Within r2SCAN+rVV10, a (100) slab of FeLiO3 (Pnna, orthorhombic) (7.1 Å thick layer) (remark: not the ground state) is found to have a maximum local spin moment of 2.176 μB.
Within r2SCAN+rVV10, Fe2GeO5 (Cmcm, orthorhombic) is found to have a maximum local spin moment of 3.998 μB.
Within r2SCAN+D3(BJ), a neutral Ga vacancy (VGa) in ordered In0.75Ga0.25Se (R3m, rhombohedral) (32-atom simulation cell) is found to have a maximum local spin moment of 0.098 μB.
Within HSE06, a (11-20) slab of NiPdF2 (R-3m, rhombohedral) (4.3 Å thick layer) is found to have a maximum local spin moment of 1.757 μB.
Within B3LYP, a neutral N vacancy (VN) (site 2 of 2) in MoNCl3 (P-1, triclinic) (40-atom simulation cell) (remark: doubtful: the result may have an error that comes from the set-up or the analysis) is found to have a maximum local spin moment of 0.860 μB.
Within HISS, a (311) slab of Cu3Au-type Pt3Cr (3.5 Å thick layer) (remark: doubtful: the result may have an error that comes from the set-up or the analysis) is found to have a maximum local spin moment of 3.734 μB.
GaCrSe3 (Cmc21, orthorhombic) was studied in PBEsol, where its maximum local spin moment equals 2.791 μB.
Within PBEsol, a neutral Cl vacancy (VCl) in a sheet of AsSeCl (36-atom simulation cell) is found to have a maximum local spin moment of 0.079 μB.